Computed values

When Ag migration by the vacancy mechanism in NbSi2 [P6222] (on Nb's site, paired with a vacancy of Nb, rich limits set by the pure elements or spontaneous vacancies, ignoring other compounds) is calculated with r2SCAN meta-GGA (remark: this method missed its lab check; an upper bound; diffusion in real samples may be far faster), the diffusion activation energy at the equilibrium vacancy concentration under Nb-rich conditions is 8.52 eV and the diffusion activation energy at the equilibrium vacancy concentration under Si-rich conditions is 6.92 eV.